Calculated properties

## H-passivated Si(001)-(2×1) with +3.0% biaxial in-plane strain, neutral Ga atom on Si's site, in-plane supercell area 2.51 nm²
rev-vdW-DF2//r²SCAN+rVV10 results
remark: r2SCAN+rVV10 missed its lab check
segregation energy to the first (top) atomic layer from the 9th (negative = energetically favored): 0.29 eV
E_seg, 9th → 2nd layer (negative if favorable): 0.08 eV
segregation energy from layer 9 to layer 3 (between dimer rows), negative if favorable: -0.15 eV
E(layer 3, under a dimer row) − E(layer 9): 0.22 eV
segregation energy from the ninth to the fourth atomic layer (between the dimer rows), negative if favourable: -0.08 eV
segregation energy from the ninth to the fourth atomic layer (under a dimer row), negative if favourable: 0.14 eV

## clean Ge(001)-(2×1) surface, εxx = εyy = −3.0%, neutral As atom on Ge's site, in-plane supercell area 1.20 nm²
rev-vdW-DF2//r²SCAN+rVV10 results
remark: r2SCAN+rVV10 missed its lab check
segregation energy to the first (top) atomic layer from the 9th (negative = energetically favored): -1.38 eV
E_seg, 9th → 2nd layer (negative if favorable): -0.45 eV
segregation energy from layer 9 to layer 3 (between dimer rows), negative if favorable: -0.15 eV
E(layer 3, under a dimer row) − E(layer 9): -0.43 eV
segregation energy from the ninth to the fourth atomic layer (between the dimer rows), negative if favourable: -0.18 eV
segregation energy from the ninth to the fourth atomic layer (under a dimer row), negative if favourable: -0.35 eV